Computed values

[rev-vdW-DF2] Ti3Ni2Au3 (P-62m): electronic DOS in a window of about ±0.4 eV centered on the Fermi energy = 0.911 states/eV per atom
[DFT (PBEsol)] HfSe3Te3Zr2, arsenic dopant on a tellurium site (site 3 of 3) in a sheet, 1-in-9 replacement: substitution energy E_sub = 0.83 eV
[HSEsol] SmCuSi (P63/mmc): magnetic moment per atom = 1.71 Bohr magnetons per atom
[HSEsol] K2ZrTaO6 (Fm-3m): electronic DOS in a window of about ±0.4 eV centered on the Fermi energy = 0.378 states/eV per atom
[DFT (PBEsol)] V4CrFe3 (P4/mmm), neutral Fe vacancy (8-fold site), 32-atom cell: avg. 1NN radial relaxation around the defect (+ outward, − inward) = -0.067 Å, maximum change in position of a host atom = 0.068 Å
[HSE06 hybrid DFT] Zr2MnCu (P4/mmm), (110) surface, 6.8 Å film: computed band gap = 0.00 eV
[r2SCAN meta-GGA] B4Fe10GaGe (I422): volume per atom = 10.3 Å³ per atom
[HSE06 hybrid DFT] AlPSZn (R3m), gallium dopant on a zinc site, 1-in-16 replacement: computed widest band gap in the vicinity of the Fermi level = 2.676 eV, computed HOMO-LUMO gap = 0.000 eV
[DFT-LDA] BiGeSc2Te2Y2 (P2/m): computed band gap = 0.00 eV
[HSE06 hybrid DFT] BiCa2OSbSr2 (100) surface (I4mm), thickness t = 4.8 Å: computed E_g (direct) = 0.956 eV
[HSE06 hybrid DFT] AlGaSe4Sr (101) surface (P4/nbm), thickness t = 9.6 Å: computed E_g (direct) = 2.923 eV
[MS1] Sb4Sc5Se (Immm), neutral scandium interstitial, 30-atom simulation cell: electronic DOS in a window of about ±0.4 eV centered on the Fermi energy = 0.451 states/eV per atom